Task: estimate the PBE0 result for Ba3 Gd2 P4 S16 (Pbcn, #60) (remark: in its own antiferromagnetic order).
Answer: total magnetic moment per atom 0.00 Bohr magnetons per atom